When Sb2 V1 Zr5 in I4/mcm is calculated with r²SCAN, the bulk modulus K is 105 GPa.